| Crystal | Space group | System | Method | Result |
|---|---|---|---|---|
| Hf2GaC | P63/mmc | - | HSE06 | lowest optical phonon at the zone centre (negative if imaginary) 53.64 cm⁻¹ |
| RuSi | Pnma | - | rVV10 | density of states within about 0.2 eV of the Fermi level 0.691 states/eV per atom |
| Ta₂TiCo₉ | P3̄m1 | +1.5% biaxial strain in the (0001) plane | HSE06 | computed band gap 0.00 eV |
| Sc6BiSbPS3 | C2 | - | WC | density of states within about 0.4 eV of the Fermi level 0.445 states/eV per atom |
| Sn₂Si₃C₄Ge | R3m | - | r²SCAN | computed band gap 0.00 eV |
| MgBeSi₂P₄ | I4̄ | - | r²SCAN | hole mass (harmonic mean over directions) 0.401 m_e |
| MgYIr₂Ga₂ | P3̄m1 | -2% biaxial strain in the (0001) plane | PBEsol | volume 16.9 Å³/atom |
| YHBrI | P63mc | at 3 GPa | HSE06+D3 | lattice constant a 3.827 Å; lattice constant c 14.03 Å; density 5.536 g/cm³; mean distance to the nearest neighbour 2.585 Å; shortest distance from I to its first shell of neighbours 3.033 Å; longest distance from I to its first shell of neighbours 3.057 Å |